First-principles data

Calculations on SrSc2O4 (Pnma) with HSE06 yield a calculated band gap of 5.15 eV.